Simulation summary

Within PBEsol, Ga₂Pd₂Lu (I4/mmm) (on the lattice of LuPd2Si2) is found to have a density of states within about 0.2 eV of the Fermi energy of 0.577 states/eV per atom, a Drude plasma energy ħω_p averaged over directions of 5.114 eV, an ab-plane unscreened plasma frequency of 4.805 eV, an ωp ∥ c of 5.681 eV, a (ρλ)_avg over directions of 11.51 10⁻¹⁶ Ω m² and an in-plane ρλ product of 11.31 10⁻¹⁶ Ω m².
Within optB88-vdW, Ga₂ZnAuLa (I4̄m2) is found to have a density of states within about 0.2 eV of the Fermi energy of 0.385 states/eV per atom.
Within LDA, CuPt₂Mo (Pmmm) is found to have a density of states within about 0.2 eV of the Fermi energy of 0.757 states/eV per atom and a Fermi-surface average of vF of 4.335 10⁵ m/s.
MoW₄Nb (C2/m) (+1.5% uniaxial strain along [010]) was studied in vdW-DF2, where its density of states within about 0.2 eV of the Fermi energy equals 0.439 states/eV per atom, its E_strain equals 3.255 meV/atom and its uniaxial tensile stress (negative in compression) equals 4.118 GPa.
Within HISS, Pd2Al (C2/m) is found to have a density of states within about 0.2 eV of the Fermi energy of 0.243 states/eV per atom.
OsLuSi₃ (I4mm) was studied in PBEsol, where its density of states within about 0.2 eV of the Fermi energy equals 0.364 states/eV per atom, its Hill-averaged shear modulus GH equals 49.35 GPa, its Young's modulus (Voigt–Reuss–Hill average) equals 132.5 GPa, its C11 equals 179.4 GPa, its C12 equals 111.0 GPa and its C13 equals 112.4 GPa.
Sn₃InAu₄ (Pmm2) (on the lattice of Au4AgSn3) was studied in r2SCAN, where its density of states within about 0.2 eV of the Fermi energy equals 0.304 states/eV per atom.
Sn₂Pb₂ZnTe₅ (Imm2) was studied in PBEsol, where its density of states within about 0.2 eV of the Fermi energy equals 0.152 states/eV per atom.